crystal; space group; case; functional; remark; result
dissociation of adsorbed HCOOH into adsorbed HCOO and H on CH₃C-precovered Rh(111) (4.0 CH₃C per nm²); -; periodic surface cell of 1.01 square nanometres; harmonic transition-state theory on RPBE//rev-vdW-DF2; -; "log10 of the forward rate constant in s⁻¹ (200 °C) 11.3; log10 of the forward rate constant in s⁻¹ (300 °C) 11.6; log10 of the forward rate constant in s⁻¹ (400 °C) 11.8; log10 of the backward rate constant in s⁻¹ (300 °C, per site at unit coverages) 8.3"
gaseous NbEtF4⁻; -; doublet, anion of: ethyltetrafluoroniobium; ωB97X-D3(BJ); -; "lowest Hirshfeld spin population on one F atom 0.00; highest Hirshfeld spin population on one F atom 0.06"
AlMe2(OiPr) adsorbed on β-Si3N4(0001) with 6.0 NH2 and 6.0 NH per nm²; -; molecular adsorption, coverage 0.67 nm⁻²; ωB97M-V//r2SCAN+rVV10; "not checked against measurements; counts from the monomer, though the vapour can be largely dimers"; adsorption energy (negative if bound) -1.83 eV
rutile GeO2; P42/mnm; H on O's site; r²SCAN; -; "distance from the H atom to its nearest neighbour, Ge (charge +1) 1.84 Å; displacement of the H atom from the lattice site (charge +1) 0.13 Å"
I in place of one Zr atom 4.6 Å below the Si-terminated ZrSi2(021) surface; -; axes c < a < b, I relaxes off the site; rev-vdW-DF2; "this method missed its lab check on pure metals; a host atom moved far off its site"; substitution energy (I taken from gaseous HI minus ½ H2, Zr returned to solid Zr) 5.40 eV
Cu; Fm-3m; interstitial N; RPBE + defect scattering theory; -; residual resistivity in the dilute limit 9.36 μΩ cm per at.%
O-deficient t-HfO₂ (P42/nmc) with 4.69% of O sites vacant and uncompensated; -; relaxed lattice, Hf₃₂O₆₁ simulation cell; HSE; not checked against measurements; computed band gap (counting any defect levels) 2.06 eV
bare Mo(110) surface; -; "MoOCl4 adsorbed on a full inhibitor layer of aniline (bound by aniline → C6H6N* + ½ H2; 2.6 per nm²), less one molecule per cell,, 1.54 nm² supercell, gas pressure 10 Pa"; transition-state theory on optB88-vdW//r2SCAN+rVV10; "not checked against measurements; with estimated vibrations"; log10 of the equilibrium fractional coverage by the intact molecule, ignoring reactions (400 °C) 0.0
a-Ta₂O₅ with a surface OH coverage of 4.7 per nm²; -; reaction SiMe2(NMe2)2 → SiMe2(NMe2)* + NMe2* (SiMe2(NMe2)2 = bis(dimethylamino)dimethylsilane), 1.27 nm² supercell, gas pressure 10 Pa; transition-state theory on HSE06-D3(BJ)//r2SCAN+rVV10; "r2SCAN+rVV10 missed its lab check on sticking probabilities; one patch of a glass that a learned potential made; the slab has a lower form; with estimated vibrations"; log10 of the rate constant of the reaction from the adsorbed state in s⁻¹ (250 °C) 3.3
acidic hydrolysis of Ge(OH)₃-Cl with H₃O⁺ in aqueous solution (Ge–Cl bond scission); -; associative alternative to the lowest reaction path identified, at 1 M etchant with 3 more explicit waters; r2SCAN-D4/SMD//B3LYP-D4; "this method missed its lab check; probably too high, as the hydronium must stay beside the bond"; Gibbs energy barrier at 25 °C (largest rise from the reactants or any minimum reached first) 72.1 kJ/mol
ZrO₂(1̄11) (monoclinic, fluorinated surface, 18.0 F/nm²); -; reaction Zr* + 4 F* + 3 CH4(g) → Zr vacancy + ZrF(CH3)3(g) + 3 HF(g) at a top Zr atom (originally bonded to already come out onto the surface, 6.4 Å from its site, and has 6 F), restructured surface, 1.33 nm² supercell; RPBE//r2SCAN+rVV10; "r2SCAN+rVV10 missed its lab check on which materials etch; the surface has many rebuilt forms, and lower ones may exist; the surface is metastable, as it has a lower form"; overall reaction energy per atom removed 8.15 eV
anatase (titanium(IV) oxide); -; chlorine substitutional on oxygen (Cl(O)); DD-RSH-CAM; -; "distance from the Cl atom to its nearest neighbour, Ti (charge +1) 2.32 Å; displacement of the Cl atom from the lattice site (charge +1) 0.63 Å; distance from the Cl atom to its nearest neighbour, Ti (charge 0) 2.30 Å; displacement of the Cl atom from the lattice site (charge 0) 0.51 Å"
the gas-phase dissociative electron attachment e⁻ + Mg(NH2)(NEt2) → Mg(NEt2)⁻ + NH2; -; -; ωB97M-V//ωB97X-D3(BJ); not checked against measurements; thermochemical threshold energy at 0 K 2.61 eV
the aqueous cleavage of the Si-N bond of Si(OH)3-NHCH3 (a cluster model of SiCN) by HF with H3O⁺; -; 3 further explicit waters, etchant at 1 mol/L, its parts already together, associative path; PBE0-D3(BJ)/SMD//B3LYP-D4; "this method missed its lab check; ωB97M-V's Si-N barriers are far below those from measured etch rates"; "Gibbs energy barrier at 25 °C (largest rise from the reactants or any minimum reached first) 38.5 kJ/mol; log10 of the Eyring rate per bond in s⁻¹ (25 °C, 1 mol/L of preassociated etchant) 6.0"
product complex of the gas-phase abstraction NbH3Cp2 + OH → NbH2Cp2 + H2O; -; multiplicity = 2; PBE0-D3(BJ)//ωB97X-D3(BJ); not checked against measurements; enthalpy at 298 K relative to the separated reactants -256.1 kJ/mol
reaction ScCl* + H* → Sc* + HCl* on Sc/Si-terminated ScSi(010) (axes c < a < b); -; -; harmonic transition-state theory on optB88-vdW//rev-vdW-DF2; "the same calculation in rev-vdW-DF2 missed its lab check on barriers; the program warned about an electronic state; freeing the products takes more than this barrier; probably too high; only an estimate, as no saddle converged; a reactant or product has no intact minimum"; "log10 of the forward rate constant in s⁻¹ (200 °C, per site at unit coverages) -18.3; log10 of the forward rate constant in s⁻¹ (300 °C, per site at unit coverages) -12.5; log10 of the forward rate constant in s⁻¹ (400 °C, per site at unit coverages) -8.4"